{"formula": "gas-phase reaction SiH2F2 → SiHF + HF", "xc": "r²SCAN-D4//PBE0-D3(BJ)", "remark": "the same calculation in ωB97M-V missed its lab check on main-group barriers; the saddle lies below the separated products", "activation enthalpy at 298 K (one step) [kJ mol⁻¹]": 358.4}
{"formula": "amorphous In-Ga-Zn oxide (In:Ga:Zn = 5:1:6)", "case": "In atom (with a share of the trapped electrons; neighbours O at 2.12, 2.14 and 2.25 Å; nearest metal In at 2.98 Å; 2.99 Å from the defect) at an O vacancy holding one H (charge -1; as H on metal; the missing O was bonded to 1 In, 1 Ga and 1 Zn; nearest metals Ga at 1.8 Å, Zn at 2.1 Å, In at 2.7 Å, In at 3.0 Å and Zn at 3.0 Å)", "xc": "HSE06 on r²SCAN geometries", "remark": "such values missed their lab check, which had only other elements; a learned potential made the glass; it may ionize in a larger cell; metals trap two of the electrons, and in HSE06 such forms are almost never as stable as charge +1; includes a lasting rearrangement of the glass", "¹¹⁵In NMR quadrupolar coupling parameter C_Q [MHz]": 255, "asymmetry η_Q of the quadrupole coupling tensor": 0.42}
{"formula": "gas-phase dissociative electron attachment e⁻ + MeNO2 → CH2NO2⁻ + H", "case": "parent molecule: nitromethane", "xc": "PBE0-D3(BJ)//ωB97X-D3(BJ)", "remark": "not checked against measurements", "thermodynamic threshold (T = 0 K) [eV]": 1.77}
{"formula": "isolated neutral Ar–Ti atom pair", "case": "lowest electronic state found, relative to the separate atoms", "xc": "scalar-relativistic MP2", "remark": "not checked against measurements", "energy relative to the separated atoms at R = 2 Å [eV]": 2.251, "energy relative to the separated atoms at R = 2.2 Å [eV]": 1.233, "energy relative to the separated atoms at R = 2.4 Å [eV]": 0.757, "energy relative to the separated atoms at R = 2.6 Å [eV]": 0.500, "energy relative to the separated atoms at R = 2.8 Å [eV]": 0.335, "energy relative to the separated atoms at R = 3 Å [eV]": 0.218}
{"formula": "gaseous CCl⁺", "case": "singlet, cation of: chloromethylidyne radical", "xc": "ωB97X-D3(BJ)", "C–Cl distance [Å]": 1.531}
{"formula": "zinc-blende Si0.5Ge0.5", "case": "C interstitial, an ordered alloy, net spin 1 μB at charge +1 and 0 μB at charge 0", "xc": "HISS + one-dimensional multiphonon theory with HSE06 coupling", "remark": "such values missed their lab check badly, and real capture can be far faster", "direct non-radiative multiphonon capture cross-section for holes at 300 K, defect initially in charge state 0 [cm²]": 9.8e-17}
{"formula": "α-cristobalite SiO2(101) surface with 4.9 single silanol groups per nm²", "case": "band of the bend of OH bonded to Si (mixed with the motion of the slab's own bonds; Si-O stretch of OH bonded to Si; 2 modes per cell) at the reacting site before the step O-H* + GaMe3 → O-GaMe2* + CH4, 1.6 nm² cell", "xc": "r²SCAN+rVV10", "remark": "not checked against measurements", "IR intensity per cell with the field normal to the surface [km/mol]": 2.3}
{"formula": "S substituting for Ni at the coincidence interface of NiAl(110) with Ru(0001)", "case": "one solute atom per 0.93 nm², matched at 8:15 surface cells, rotated by 30°, Ru strained by -0.2% and -2.2%", "xc": "RPBE", "remark": "not checked against measurements; an idealized interface, with no sites tried inside the Ru; the solute relaxes over 1 Å off that site", "solute binding energy at the most stable site relative to a substitutional site in bulk NiAl, negative if bound [eV]": -1.74}
{"formula": "the gas-phase dissociative electron attachment e⁻ + GaMe2(iBu) → GaMe(iBu)⁻ + CH3", "xc": "r²SCAN-D4//ωB97X-D3(BJ)", "remark": "not checked against measurements", "thermodynamic threshold (T = 0 K) [eV]": 1.98}
{"formula": "gas-phase dissociative electron attachment e⁻ + ZnMe(NEtMe) → ZnMe⁻ + NEtMe", "xc": "ωB97M-V//ωB97X-D3(BJ)", "remark": "not checked against measurements", "thermodynamic threshold (T = 0 K) [eV]": 2.18}
{"formula": "polar Pca2₁ phase of HfO2 with 3.12 cat.% Ce", "case": "stress-free, one quasi-random Hf31CeO64 cell", "xc": "r²SCAN+rVV10", "crystal density [g/cm³]": 10.421, "effective polar optical phonon frequency [cm-1]": 307}
{"formula": "the gas-phase dissociative electron attachment e⁻ + Ta(NtBu)F3 → Ta(NtBu)F2⁻ + F", "xc": "PBE0-D3(BJ)//ωB97X-D3(BJ)", "remark": "not checked against measurements", "thermodynamic threshold (T = 0 K) [eV]": 5.06}
{"formula": "an isolated pair of neutral B and Ne atoms", "case": "lowest electronic state found, relative to the separate atoms", "xc": "scalar-relativistic r²SCAN", "remark": "not checked against measurements", "energy relative to the separated atoms at R = 2 Å [eV]": 0.404, "energy relative to the separated atoms at R = 2.2 Å [eV]": 0.198, "energy relative to the separated atoms at R = 2.4 Å [eV]": 0.089, "energy relative to the separated atoms at R = 2.6 Å [eV]": 0.034}
{"formula": "SiHI2* → SiHI* + I* on Co/Si-terminated CoSi(100)", "xc": "rev-vdW-DF2", "d_TS(I-Si), breaking bond [Å]": 3.10, "modulus of the imaginary harmonic frequency of the transition structure on a rigid slab [cm-1]": 14, "net Bader charge on the adsorbate in the activated complex [e]": -0.23, "ΔE_ZPE‡ for the forward reaction [eV]": -0.02}
{"formula": "rutile SnO2", "sg": "P4_2/mnm, tetragonal", "case": "Si on the Sn site, charge +1, spin 1/2, about C2v symmetry, nucleus: Sn with 6 O at 2.03 to 2.24 Å, 2.24 Å from the atom with the most spin, mean of 2 alike", "xc": "HSE06", "remark": "the isotropic part lacks core polarization", "smallest-magnitude principal value of the ¹¹⁹Sn hyperfine tensor [MHz]": 92.0, "¹¹⁹Sn HFC tensor principal value (second largest in magnitude) [MHz]": 96.5, "principal ¹¹⁹Sn hyperfine coupling constant of largest magnitude [MHz]": 113}
{"formula": "the reaction Rh(C2H4)2(acac)* → Rh(CH3C(O)CHC(CH2)O)(C2H4)2* + H* on Rh(211)", "case": "acac: acetylacetonate", "xc": "r²SCAN+rVV10//rev-vdW-DF2", "remark": "the same calculation in rev-vdW-DF2 missed its lab check; the slab's lower magnetic state isn't used", "E_a from the adsorbed reactant [eV]": 0.31, "transition-state energy referenced to the vapour-phase reactant [eV]": -3.07}